Q: What does PBE give for the neutral V_W defect (next to 4 Ge and 6 Si) in W₃Ge₂Si₄ (Fmm2, No. 42) (27-atom simulation cell)?
A: The average outward breathing displacement of the defect's nearest neighbours is -0.025 Å and the maximum host-atom displacement Δr_max is 0.155 Å.